Computed values

Crystal & Space group & System & Functional & Calculated VBM–CBM gap [eV] & observed \\
\hline
dicobalt boride (Co2B) & Immm, no. 71 & spin-unpolarized & DFT-r2SCAN & 0.00 & Co2B (I4/mcm): band gap = 0 eV (a metal, no gap) \\
MgHgSi2P4 & I-4 & - & DFT-HSE06 & 2.20 & - \\